First-principles data

tetragonal NaZnCdGaO₄ (I4̄) by WC (remark: doubtful: it relaxed to a cell whose proportions differ from the given one's by over 8%) → polycrystalline longitudinal elastic wave velocity vl 4.794 km s⁻¹, aggregate shear-wave velocity VS 2.257 km s⁻¹, ΘD (elastic) 319.6 K
cubic Mg₃PCl₃ (Pm3̄m) by PET-OMAD-S (machine-learned potential) → polycrystalline longitudinal elastic wave velocity vl 6.494 km s⁻¹, aggregate shear-wave velocity VS 3.995 km s⁻¹, ΘD (elastic) 484.6 K
monoclinic Li₂Tl₂STe₂Se (C2) by GGA-PBEsol → polycrystalline longitudinal elastic wave velocity vl 2.784 km s⁻¹, aggregate shear-wave velocity VS 1.425 km s⁻¹, ΘD (elastic) 155.2 K
Ba2AlTaO6 (Fm-3m) by SevenNet-0 (machine-learned potential) → polycrystalline longitudinal elastic wave velocity vl 5.989 km s⁻¹, aggregate shear-wave velocity VS 3.321 km s⁻¹, ΘD (elastic) 467.3 K
trigonal Li₃Ag₂AuAt₆ (P31m) by GGA-PBEsol → polycrystalline longitudinal elastic wave velocity vl 2.002 km s⁻¹, aggregate shear-wave velocity VS 0.806 km s⁻¹, ΘD (elastic) 82.62 K
triclinic PdPt₇In₄ (P1̄) by GGA-PBEsol → polycrystalline longitudinal elastic wave velocity vl 4.102 km s⁻¹, aggregate shear-wave velocity VS 1.904 km s⁻¹, ΘD (elastic) 251.4 K
monoclinic AlInGaBSb₂As₂ (Pm) by PET-MAD-S 1.6 (machine-learned potential) → polycrystalline longitudinal elastic wave velocity vl 4.591 km s⁻¹, aggregate shear-wave velocity VS 2.635 km s⁻¹, ΘD (elastic) 300.8 K
cubic LiZrIrSn (F4̄3m) by PET-MAD-S 1.6 (machine-learned potential) → polycrystalline longitudinal elastic wave velocity vl 4.513 km s⁻¹, aggregate shear-wave velocity VS 2.336 km s⁻¹, ΘD (elastic) 303.2 K
LiScPtSn (F-43m) by PET-OMAD-S (machine-learned potential) → polycrystalline longitudinal elastic wave velocity vl 4.411 km s⁻¹, aggregate shear-wave velocity VS 2.374 km s⁻¹, ΘD (elastic) 308.6 K
WRh3 (Pm-3m) by PET-OMat-S (machine-learned potential) → polycrystalline longitudinal elastic wave velocity vl 5.766 km s⁻¹, aggregate shear-wave velocity VS 3.223 km s⁻¹, ΘD (elastic) 439.3 K
cubic Sr₂Pb (Fm3̄m) by PET-OMat-S (machine-learned potential) → polycrystalline longitudinal elastic wave velocity vl 2.889 km s⁻¹, aggregate shear-wave velocity VS 1.722 km s⁻¹, ΘD (elastic) 160.4 K
Pt10InSn (C2/m) by GGA-PBEsol → polycrystalline longitudinal elastic wave velocity vl 4.082 km s⁻¹, aggregate shear-wave velocity VS 1.709 km s⁻¹, ΘD (elastic) 229.9 K
cubic Mg₂Sc₆NO (Fm3̄m) by HSE → polycrystalline longitudinal elastic wave velocity vl 7.751 km s⁻¹, aggregate shear-wave velocity VS 4.797 km s⁻¹, ΘD (elastic) 599.5 K
cubic ZrZnCoAl (F4̄3m) by GGA-PBEsol → polycrystalline longitudinal elastic wave velocity vl 5.580 km s⁻¹, aggregate shear-wave velocity VS 2.688 km s⁻¹, ΘD (elastic) 369.0 K
cubic Ba₂SnNbO₆ (Fm3̄m) by MACE-MPA-0 (machine-learned potential) → polycrystalline longitudinal elastic wave velocity vl 5.243 km s⁻¹, aggregate shear-wave velocity VS 3.308 km s⁻¹, ΘD (elastic) 440.9 K
monoclinic AgInSeS (Pm) by GGA-PBEsol → polycrystalline longitudinal elastic wave velocity vl 3.639 km s⁻¹, aggregate shear-wave velocity VS 1.556 km s⁻¹, ΘD (elastic) 177.3 K
cubic Cr₂Pt (Fd3̄m) by PET-OMat-S (machine-learned potential) → polycrystalline longitudinal elastic wave velocity vl 5.071 km s⁻¹, aggregate shear-wave velocity VS 2.558 km s⁻¹, ΘD (elastic) 365.2 K
cubic Co₃AgC (Pm3̄m) by HSEsol (remark: doubtful) → polycrystalline longitudinal elastic wave velocity vl 6.029 km s⁻¹, aggregate shear-wave velocity VS 3.360 km s⁻¹, ΘD (elastic) 495.8 K
YGe3 (Pm-3m) by PET-OMAD-S (machine-learned potential) → polycrystalline longitudinal elastic wave velocity vl 4.307 km s⁻¹, aggregate shear-wave velocity VS 2.205 km s⁻¹, ΘD (elastic) 274.4 K
cubic Rb₂BiIO₆ (Fm3̄m) by MACE-MPA-0 (machine-learned potential) → polycrystalline longitudinal elastic wave velocity vl 4.960 km s⁻¹, aggregate shear-wave velocity VS 2.837 km s⁻¹, ΘD (elastic) 372.9 K
tetragonal TaMnRu₂ (P4/mmm) by GGA-PBEsol → polycrystalline longitudinal elastic wave velocity vl 5.694 km s⁻¹, aggregate shear-wave velocity VS 3.059 km s⁻¹, ΘD (elastic) 419.3 K
tetragonal MgCd₂ZnS₄ (P4̄2m) by LDA → polycrystalline longitudinal elastic wave velocity vl 4.865 km s⁻¹, aggregate shear-wave velocity VS 2.281 km s⁻¹, ΘD (elastic) 273.2 K
orthorhombic BaCoO₂ (Cmcm) by GGA-PBEsol → polycrystalline longitudinal elastic wave velocity vl 4.990 km s⁻¹, aggregate shear-wave velocity VS 2.601 km s⁻¹, ΘD (elastic) 347.0 K
orthorhombic La₂Co₄Si₃Ge (Amm2) by GGA-PBEsol (remark: doubtful: it relaxed to a cell whose proportions differ from the given one's by over 8%) → polycrystalline longitudinal elastic wave velocity vl 5.727 km s⁻¹, aggregate shear-wave velocity VS 3.299 km s⁻¹, ΘD (elastic) 434.5 K
tetragonal Cs₄NaLi₃Se₄ (I4̄2m) by GGA-PBEsol → polycrystalline longitudinal elastic wave velocity vl 2.922 km s⁻¹, aggregate shear-wave velocity VS 1.666 km s⁻¹, ΘD (elastic) 179.2 K
Rb2AcYTe3S (Pm) by GGA-PBEsol → polycrystalline longitudinal elastic wave velocity vl 3.059 km s⁻¹, aggregate shear-wave velocity VS 1.764 km s⁻¹, ΘD (elastic) 175.2 K
tetragonal Zr₈ZnCdGa₂ (P422) by GGA-PBEsol → polycrystalline longitudinal elastic wave velocity vl 4.750 km s⁻¹, aggregate shear-wave velocity VS 2.346 km s⁻¹, ΘD (elastic) 288.4 K
Ba2AuCu (Fm-3m) by SevenNet-l3i5 (machine-learned potential) → polycrystalline longitudinal elastic wave velocity vl 2.320 km s⁻¹, aggregate shear-wave velocity VS 1.167 km s⁻¹, ΘD (elastic) 121.1 K
AgRhCo4Al6 (I4/mmm) by GGA-PBEsol → polycrystalline longitudinal elastic wave velocity vl 6.737 km s⁻¹, aggregate shear-wave velocity VS 3.773 km s⁻¹, ΘD (elastic) 541.6 K
monoclinic CsRb₇Te₄ (Pm) by GGA-PBEsol → polycrystalline longitudinal elastic wave velocity vl 2.160 km s⁻¹, aggregate shear-wave velocity VS 1.063 km s⁻¹, ΘD (elastic) 99.55 K
cubic AgCuSb (F4̄3m) by PET-OMat-S (machine-learned potential) → polycrystalline longitudinal elastic wave velocity vl 3.538 km s⁻¹, aggregate shear-wave velocity VS 1.668 km s⁻¹, ΘD (elastic) 206.0 K
cubic Ba₄O₃ (P4̄3m) by GGA-PBEsol → polycrystalline longitudinal elastic wave velocity vl 3.260 km s⁻¹, aggregate shear-wave velocity VS 1.471 km s⁻¹, ΘD (elastic) 157.1 K